{"formula": "Rb2MgTiO4", "sg": "Cc", "xc": "r2SCAN+rVV10", "formation energy [eV per atom]": -2.72}
{"formula": "CaGeSb2", "sg": "P4/mmm", "xc": "DFT-PBEsol", "formation energy [eV per atom]": -0.36}
{"formula": "CsBeH3", "sg": "Pmmn", "xc": "r2SCAN+rVV10", "formation energy [eV per atom]": -0.21}
{"formula": "ScAlF6", "sg": "P312", "xc": "DFT-r2SCAN", "formation energy [eV per atom]": -4.04}